DFT results

Within DFT (PBEsol), monoclinic RhNi$_{3}$Pt (Cm) is found to have a magnetic moment of 0.56 Bohr magnetons per atom.

Within optB88-vdW, the (11-20) surface of Co2PtNiCu4 (P3m1) (6.4 Å film) is found to have a magnetic moment of 0.48 Bohr magnetons per atom.

orthorhombic MnGa$_{3}$ (Fmmm) was studied in DFT (PBEsol), where its magnetic moment equals 0.49 Bohr magnetons per atom.

Within EV93, a slab model of the (001) surface of Ni$_{2}$PtF$_{8}$ (about 8 Å thick (on the ordered crystal's own axes), with Br for the outermost F) is found to have a magnetic moment of 0.36 Bohr magnetons per atom.

Within DFT-LDA, a slab model of the (110) surface of MnNi$_{3}$Ga (about 8 Å thick (on the ordered crystal's own axes), with Au for the outermost Ni) is found to have a magnetic moment of 0.75 Bohr magnetons per atom.

A slab model of the (11$\bar{2}$0) surface of GdCuO$_{2}$ (about 7 Å thick (on the ordered crystal's own axes), with Co for the outermost Gd) was studied in r2SCAN meta-GGA, where its magnetic moment equals 1.38 Bohr magnetons per atom.

Within r2SCAN meta-GGA, a (100)-oriented surface of tetragonal MnNiCu$_{2}$ (I4/mmm) (5.3 Å film) is found to have a magnetic moment of 1.19 Bohr magnetons per atom.

rhombohedral Co$_{6}$Pd (R$\bar{3}$m) was studied in r2SCAN meta-GGA, where its magnetic moment equals 1.65 Bohr magnetons per atom.

Within PBEsol+SOC, double perovskite Ba$_{2}$HoNbO$_{6}$ is found to have a magnetic moment of 0.39 Bohr magnetons per atom.

A sheet of CoTeMoO6 (P21212) (1 layer) was studied in HISS (remark: not the ground state), where its magnetic moment equals 0.33 Bohr magnetons per atom.

Within DFT-LDA, CrRu2Sn (Fm-3m) (remark: not the ground state) is found to have a magnetic moment of 0.51 Bohr magnetons per atom.

A (100)-oriented surface of monoclinic Eu$_{2}$CN$_{2}$Cl$_{2}$ (C2/m) (4.7 Å film) was studied in HSE12, where its magnetic moment equals 2.00 Bohr magnetons per atom.